DFT results

Task: estimate the r2SCAN+U, quasi-harmonic to first order result for Pt2TiO6 (space group Pnma).
Answer: directionally averaged coefficient of linear thermal expansion α_L at 300 K from r2SCAN+U 4.0 ppm/°C, mean α_L (r²SCAN+U, 300–1000 K) 5.4 ppm/°C, Grüneisen γ (r²SCAN+U, 300 K) 0.49 and (∂p/∂T)_V (300 K, r2SCAN+U) 1.25 MPa/K

Task: estimate the r2SCAN+U, quasi-harmonic to first order result for MgMnO2 (space group R-3m).
Answer: directionally averaged coefficient of linear thermal expansion α_L at 300 K from r2SCAN+U 11.5 ppm/°C, mean α_L (r²SCAN+U, 300–1000 K) 13.3 ppm/°C, Grüneisen γ (r²SCAN+U, 300 K) 1.66 and (∂p/∂T)_V (300 K, r2SCAN+U) 5.42 MPa/K